r2SCAN on r2SCAN+rVV10 geometries run on clean MgO(100) surface, surface Mg atom (bonded to H and 5 O; level with the adsorbate-free surface's top heavy atom) beside intact adsorbed SiH2(NEt2)2, θ = 0.57 nm⁻² finished: Bader charge on Mg in the ground state = 1.67 e, q_Bader(Mg) with the core hole (hole charge included) = 2.25 e